Computed values

- In2Te2S (010) (space group Cm, #8), film thickness 8.5 Å: PBE electron affinity χ 4.14 eV
- hcp Ag (10-10) (space group P63/mmc, #194), film thickness 14.9 Å: PBEsol work function φ 4.49 eV; vs expt.: Ag (Fm-3m): work function = 4.52 eV
- Ni (space group Fm-3m), (110) surface, 11.0 Å film: LDA DOS within ~0.2 eV of E_F 1.893 states/eV per atom, degree of spin polarisation around E_F -80.03 %, largest local spin magnetic moment μ_spin 0.722 μB
- PtPd2Bi3 (space group R-3c), (11-20) surface, 7.4 Å film: PBEsol computed band gap E_g 0.00 eV
- W3GeSi5 (100) (space group Fmm2, #42), film thickness 6.8 Å: MACE-MPA-0 (machine-learned potential) γ_surf 1.82 J m-2
- HgZnSeTe (11-20) (space group P3m1, #156), film thickness 12.9 Å: SCAN computed direct band gap 0.833 eV
- Ir2PtNiSi4 (space group Pm), Ga substituting for Si (site 4 of 4), 6.25% Ga: LDA DOS within ~0.4 eV of E_F 0.263 states/eV per atom
- Pb3C2Ge (11-20) (space group P3m1, #156), film thickness 8.0 Å: r2SCAN electron affinity χ 4.21 eV